Relaxed structures from a DFT study of the etch step (*Si)SiF3 + F2(g) → *SiF + SiF4(g) (F2 breaking the last Si-Si back bond; once the site has reacted with 2 HF) on Si(110), with one H on each top Si atom

They can include metastable forms, forms that only their symmetry keeps from distorting, and reference structures, such as a clean host or a free molecule. Many lattices were held, and may come from another functional. Learned potentials proposed many of the starting structures, and made any amorphous part.

A slab (1 F, 25 H and 59 Si atoms), relaxed in r2SCAN+rVV10 with the first 24 atoms held:
85
Lattice="11.531 0 0 0 10.8715 0 0 0 22.5" pbc="T T F"
H 0 0.874 6
H 3.844 0.874 6
H 7.687 0.874 6
H 1.922 3.203 6
H 5.766 3.203 6
H 9.609 3.203 6
H 0 6.31 6
H 3.844 6.31 6
H 7.687 6.31 6
H 1.922 8.639 6
H 5.766 8.639 6
H 9.609 8.639 6
Si 0 0 7.214
Si 3.844 0 7.214
Si 7.687 0 7.214
Si 1.922 4.077 7.214
Si 5.766 4.077 7.214
Si 9.609 4.077 7.214
Si 0 5.436 7.214
Si 3.844 5.436 7.214
Si 7.687 5.436 7.214
Si 1.922 9.513 7.214
Si 5.766 9.513 7.214
Si 9.609 9.513 7.214
Si 0 1.367 9.121
Si 3.843 1.36 9.123
Si 7.689 1.36 9.123
Si 1.924 2.722 9.126
Si 5.766 2.715 9.123
Si 9.607 2.722 9.127
Si 0 6.793 9.124
Si 3.843 6.793 9.136
Si 7.687 6.793 9.137
Si 5.765 8.147 9.122
Si 9.612 8.149 9.124
Si 1.919 8.15 9.124
Si -0.001 0.015 11.036
Si 1.925 4.087 11.039
Si 5.766 4.088 11.034
Si 9.606 4.09 11.038
Si 0 5.443 11.048
Si 1.907 9.511 11.038
Si 5.765 9.497 11.042
Si 9.623 9.51 11.037
Si 3.839 10.847 11.02
Si 7.691 10.846 11.019
Si 3.842 5.445 11.069
Si 7.688 5.446 11.071
Si 3.826 1.325 12.934
Si 7.708 1.324 12.931
Si 0 1.396 12.94
Si 5.768 2.629 12.87
Si 1.94 2.726 12.947
Si 9.592 2.728 12.945
Si -0.001 6.793 12.975
Si 3.838 6.806 12.995
Si 7.688 6.806 12.998
Si 1.915 8.168 12.967
Si 5.764 8.157 12.975
Si 9.614 8.167 12.966
F 5.775 3.517 14.232
Si 0 0.049 14.846
Si 1.923 4.063 14.87
Si 9.601 4.06 14.87
Si 11.527 5.376 14.854
Si 5.766 9.531 14.875
Si 1.901 9.561 14.866
Si 9.632 9.559 14.866
Si 3.843 10.869 14.869
Si 7.69 10.868 14.867
Si 3.576 5.696 15.053
Si 7.953 5.699 15.057
H 4.821 5.224 15.685
H 6.716 5.243 15.718
H 2.995 6.729 15.958
H 8.552 6.727 15.954
H 0.001 0.917 16.062
H 3.847 0.902 16.058
H 7.684 0.903 16.055
H 1.904 3.188 16.081
H 9.614 3.18 16.077
H 11.523 6.234 16.078
H 1.849 8.729 16.102
H 5.765 8.651 16.085
H 9.683 8.724 16.1

A slab (5 F, 25 H and 60 Si atoms), relaxed in r2SCAN+rVV10 with the first 24 atoms held:
90
Lattice="11.531 0 0 0 10.8715 0 0 0 27.5" pbc="T T F"
H 0 0.874 6
H 3.844 0.874 6
H 7.687 0.874 6
H 1.922 3.203 6
H 5.766 3.203 6
H 9.609 3.203 6
H 0 6.309 6
H 3.844 6.309 6
H 7.687 6.309 6
H 1.922 8.639 6
H 5.766 8.639 6
H 9.609 8.639 6
Si 0 0 7.214
Si 3.844 0 7.214
Si 7.687 0 7.214
Si 1.922 4.077 7.214
Si 5.766 4.077 7.214
Si 9.609 4.077 7.214
Si 0 5.436 7.214
Si 3.844 5.436 7.214
Si 7.687 5.436 7.214
Si 1.922 9.513 7.214
Si 5.766 9.513 7.214
Si 9.609 9.513 7.214
Si 0.01 1.388 9.101
Si 3.854 1.366 9.128
Si 7.676 1.368 9.126
Si 1.939 2.721 9.119
Si 9.601 2.713 9.113
Si 0 6.788 9.117
Si 3.853 6.777 9.143
Si 7.672 6.786 9.122
Si 1.925 8.141 9.118
Si 9.606 8.145 9.112
Si 5.76 8.154 9.125
Si 5.765 2.74 9.193
Si 3.833 0.002 11.036
Si 7.678 0.008 11.036
Si 0.012 0.053 11.011
Si 9.596 4.059 11.029
Si 0.006 5.384 10.999
Si 7.686 5.429 11.044
Si 1.904 9.536 11.002
Si 5.755 9.527 11.032
Si 9.633 9.576 10.969
Si 1.938 4.05 11.051
Si 3.847 5.42 11.081
Si 5.766 4.059 11.206
Si 7.761 6.925 12.834
Si 9.695 8.19 12.818
Si 0.005 6.771 12.86
Si 3.835 6.844 12.94
Si 1.893 8.151 12.879
Si 5.778 8.178 12.942
Si 3.803 1.27 13.019
Si 7.714 1.279 13.017
Si 11.526 1.383 12.954
Si 1.933 2.722 12.998
Si 9.585 2.714 12.956
Si 5.749 2.59 13.156
H 6.493 4.898 14.374
Si 7.75 5.605 14.711
Si 9.553 4.132 14.821
Si 11.462 5.466 14.791
Si 1.845 9.446 14.813
Si 9.701 9.405 14.782
Si 11.525 10.857 14.828
Si 1.845 4.147 14.872
Si 5.792 9.461 14.905
Si 3.789 10.704 14.895
Si 7.796 10.708 14.886
Si 3.514 5.795 15.004
Si 5.632 2.876 15.54
H 4.82 5.393 15.571
H 2.993 6.831 15.934
H 7.565 6.365 15.974
H 11.468 6.354 15.992
H 9.758 8.482 15.955
H 1.72 8.596 16.03
H 3.624 0.65 16.124
H 8.07 0.633 16.11
H 11.511 0.818 16.068
F 5.934 1.425 16.124
F 4.186 3.116 16.147
H 1.724 3.336 16.113
H 9.52 3.32 16.072
H 5.781 8.517 16.062
F 6.606 3.747 16.445
F 5.636 0.051 18.148
F 5.55 10.124 19.305

A slab (5 F, 25 H and 60 Si atoms), relaxed in r2SCAN+rVV10 with the first 24 atoms held:
90
Lattice="11.531 0 0 0 10.8715 0 0 0 27.5" pbc="T T F"
H 0 0.874 6
H 3.844 0.874 6
H 7.687 0.874 6
H 1.922 3.203 6
H 5.766 3.203 6
H 9.609 3.203 6
H 0 6.309 6
H 3.844 6.309 6
H 7.687 6.309 6
H 1.922 8.639 6
H 5.766 8.639 6
H 9.609 8.639 6
Si 0 0 7.214
Si 3.844 0 7.214
Si 7.687 0 7.214
Si 1.922 4.077 7.214
Si 5.766 4.077 7.214
Si 9.609 4.077 7.214
Si 0 5.436 7.214
Si 3.844 5.436 7.214
Si 7.687 5.436 7.214
Si 1.922 9.513 7.214
Si 5.766 9.513 7.214
Si 9.609 9.513 7.214
Si 0.01 1.389 9.101
Si 3.854 1.367 9.127
Si 7.676 1.369 9.126
Si 1.939 2.721 9.119
Si 9.601 2.713 9.113
Si 0.001 6.787 9.116
Si 3.853 6.776 9.143
Si 7.673 6.785 9.123
Si 1.925 8.141 9.117
Si 9.606 8.144 9.112
Si 5.76 8.153 9.125
Si 5.765 2.741 9.194
Si 3.832 0.002 11.034
Si 7.68 0.007 11.034
Si 0.013 0.054 11.011
Si 9.596 4.059 11.029
Si 0.005 5.384 10.998
Si 7.686 5.428 11.044
Si 1.904 9.536 11
Si 5.756 9.528 11.029
Si 9.634 9.575 10.969
Si 1.938 4.05 11.051
Si 3.847 5.42 11.081
Si 5.765 4.058 11.209
Si 7.76 6.924 12.835
Si 9.695 8.189 12.817
Si 0.005 6.769 12.86
Si 3.833 6.845 12.938
Si 1.891 8.151 12.875
Si 5.777 8.177 12.937
Si 3.803 1.271 13.014
Si 7.714 1.282 13.012
Si 11.527 1.385 12.955
Si 1.935 2.724 12.997
Si 9.587 2.715 12.957
Si 5.748 2.589 13.162
H 6.499 4.89 14.375
Si 7.753 5.602 14.711
Si 9.559 4.134 14.821
Si 11.47 5.465 14.791
Si 1.842 9.443 14.81
Si 9.698 9.407 14.78
Si 11.524 10.857 14.828
Si 1.856 4.149 14.871
Si 5.788 9.467 14.894
Si 3.782 10.706 14.89
Si 7.794 10.71 14.878
Si 3.522 5.8 15.005
Si 5.645 2.854 15.548
H 4.833 5.407 15.567
H 2.999 6.835 15.936
H 7.565 6.36 15.975
H 11.474 6.355 15.991
H 9.751 8.486 15.956
H 1.722 8.594 16.028
H 3.612 0.648 16.121
H 8.061 0.641 16.101
H 11.508 0.813 16.072
F 5.91 1.397 16.129
H 1.74 3.331 16.109
H 9.527 3.319 16.07
H 5.783 8.526 16.056
F 4.213 3.141 16.17
F 6.658 3.705 16.429
F 6.859 1.777 18.844
F 5.577 2.338 18.881

A slab (5 F, 25 H and 60 Si atoms), relaxed in r2SCAN+rVV10 with the first 24 atoms held:
90
Lattice="11.531 0 0 0 10.8715 0 0 0 27.5" pbc="T T F"
H 0 0.874 6
H 3.844 0.874 6
H 7.687 0.874 6
H 1.922 3.203 6
H 5.766 3.203 6
H 9.609 3.203 6
H 0 6.309 6
H 3.844 6.309 6
H 7.687 6.309 6
H 1.922 8.639 6
H 5.766 8.639 6
H 9.609 8.639 6
Si 0 0 7.214
Si 3.844 0 7.214
Si 7.687 0 7.214
Si 1.922 4.077 7.214
Si 5.766 4.077 7.214
Si 9.609 4.077 7.214
Si 0 5.436 7.214
Si 3.844 5.436 7.214
Si 7.687 5.436 7.214
Si 1.922 9.513 7.214
Si 5.766 9.513 7.214
Si 9.609 9.513 7.214
Si 0.011 1.389 9.101
Si 3.853 1.366 9.128
Si 7.676 1.369 9.124
Si 1.94 2.722 9.12
Si 9.602 2.713 9.113
Si 0.002 6.787 9.116
Si 3.854 6.775 9.146
Si 7.672 6.786 9.122
Si 1.926 8.141 9.118
Si 9.607 8.144 9.111
Si 5.759 8.153 9.125
Si 5.765 2.74 9.193
Si 3.831 0.003 11.037
Si 7.681 0.003 11.028
Si 0.013 0.054 11.012
Si 9.597 4.061 11.027
Si 0.006 5.385 10.998
Si 7.687 5.43 11.044
Si 1.904 9.534 11.003
Si 5.754 9.527 11.03
Si 9.636 9.574 10.967
Si 1.939 4.051 11.054
Si 3.848 5.421 11.088
Si 5.767 4.059 11.207
Si 7.759 6.925 12.835
Si 9.694 8.19 12.817
Si 0.002 6.77 12.86
Si 1.891 8.148 12.88
Si 5.776 8.177 12.939
Si 3.803 1.274 13.018
Si 7.722 1.276 13.004
Si 11.529 1.389 12.954
Si 1.935 2.731 13.005
Si 9.587 2.716 12.953
Si 3.834 6.84 12.952
Si 5.759 2.58 13.152
H 6.473 4.909 14.382
Si 7.739 5.604 14.712
Si 9.542 4.131 14.818
Si 11.45 5.468 14.791
Si 1.841 9.448 14.81
Si 9.701 9.409 14.78
Si 11.525 10.862 14.825
Si 1.838 4.158 14.882
Si 5.792 9.47 14.894
Si 3.785 10.705 14.892
Si 7.798 10.713 14.874
Si 3.503 5.81 15.028
Si 5.643 2.847 15.533
H 4.801 5.416 15.615
H 2.968 6.855 15.941
H 7.565 6.367 15.976
H 11.447 6.363 15.987
H 9.753 8.491 15.957
H 1.715 8.607 16.033
H 3.62 0.643 16.126
H 8.069 0.649 16.092
H 11.51 0.819 16.068
F 4.173 3.1 16.08
H 1.712 3.343 16.121
H 9.511 3.316 16.067
H 5.789 8.531 16.056
F 5.926 1.414 16.162
F 6.588 3.742 16.444
F 3.873 4.273 18.249
F 3.827 4.904 19.505

A slab (5 F, 25 H and 60 Si atoms), relaxed in r2SCAN+rVV10 with the first 24 atoms held:
90
Lattice="11.531 0 0 0 10.8715 0 0 0 27.5" pbc="T T F"
H 0 0.874 6
H 3.844 0.874 6
H 7.687 0.874 6
H 1.922 3.203 6
H 5.766 3.203 6
H 9.609 3.203 6
H 0 6.309 6
H 3.844 6.309 6
H 7.687 6.309 6
H 1.922 8.639 6
H 5.766 8.639 6
H 9.609 8.639 6
Si 0 0 7.214
Si 3.844 0 7.214
Si 7.687 0 7.214
Si 1.922 4.077 7.214
Si 5.766 4.077 7.214
Si 9.609 4.077 7.214
Si 0 5.436 7.214
Si 3.844 5.436 7.214
Si 7.687 5.436 7.214
Si 1.922 9.513 7.214
Si 5.766 9.513 7.214
Si 9.609 9.513 7.214
Si 5.767 2.686 9.007
Si 0.001 1.357 9.128
Si 1.931 2.703 9.126
Si 9.602 2.704 9.126
Si 3.836 6.803 9.133
Si 7.692 6.801 9.136
Si 11.53 6.777 9.145
Si 1.915 8.165 9.143
Si 5.764 8.159 9.142
Si 9.612 8.165 9.142
Si 3.846 1.343 9.153
Si 7.688 1.343 9.154
Si 5.763 4.162 10.78
Si 0 5.352 11.036
Si -0.001 0.018 11.058
Si 3.876 0.018 11.124
Si 7.655 0.02 11.127
Si 1.947 4.019 11.069
Si 9.583 4.018 11.07
Si 3.824 5.438 11.057
Si 7.705 5.435 11.064
Si 1.928 9.539 11.063
Si 5.766 9.496 11.082
Si 9.601 9.538 11.062
F 5.751 2.873 11.805
Si 0.002 6.72 12.916
Si 1.895 8.101 12.918
Si 9.636 8.096 12.914
Si 0.001 1.377 12.98
Si 1.966 2.691 13.032
Si 9.568 2.691 13.033
Si 3.842 6.781 12.99
Si 7.687 6.779 12.997
Si 5.764 8.134 13
Si 3.805 1.207 13.185
Si 7.725 1.213 13.188
Si 5.763 2.231 14.044
F 5.748 3.866 13.974
Si 0.005 5.389 14.847
Si 11.529 10.84 14.842
Si 1.926 4.074 14.92
Si 9.617 4.074 14.921
Si 1.787 9.346 14.891
Si 9.743 9.342 14.884
Si 5.763 9.405 14.98
Si 3.718 10.601 15
Si 7.81 10.595 14.996
Si 3.567 5.727 15.07
Si 7.964 5.715 15.074
H 6.705 5.308 15.719
H 4.829 5.351 15.727
H 2.948 6.78 15.922
H 8.561 6.763 15.947
H 0.001 6.289 16.038
H 11.526 0.787 16.091
H 1.873 3.216 16.137
H 9.673 3.214 16.137
H 5.763 8.44 16.121
H 1.57 8.483 16.083
H 9.96 8.474 16.073
H 3.589 0.612 16.195
H 7.942 0.594 16.199
Si 5.78 2.231 16.443
F 7.065 3.023 16.938
F 4.535 3.071 16.956
F 5.762 0.91 17.322
